First-principles data

Compound & Symmetry & Case & Method & Work function φ [eV] \\
\hline
LiSbS & P21/m & (010) surface, 10.9 Å film & HSEsol & 4.35 \\